Task: estimate the PBEsol on HSE06 bands result for electrons in the conduction band of 2H-ZnSe.
Answer: total density-of-states effective mass at room temperature 0.14 m_0, band-edge effective density of states at room temperature 0.13 ×10¹⁹ per cm³, model-predicted Seebeck coefficient α at a doping level of 1e18 cm⁻³ and T = 300 K -210 uV/K, PF_max (model, 300 K) 5.4 μW/(cm K²), high-frequency dielectric constant ε_∞ 6.10 and ε_s 9.1

Q: What does PBEsol on HSE06 bands + spin-orbit coupling give for holes in 2H-SnS2 (space group P-3m1, #164)?
A: The total density-of-states effective mass at room temperature is 6.5 m_0, the band-edge effective density of states at room temperature is 42 ×10¹⁹ per cm³, the model-predicted Seebeck coefficient α at a doping level of 1e18 cm⁻³ and T = 300 K is 660 uV/K, the PF_max (model, 300 K) is 8.4 μW/(cm K²), the high-frequency dielectric constant ε_∞ is 6.70 and the ε_s is 13.7.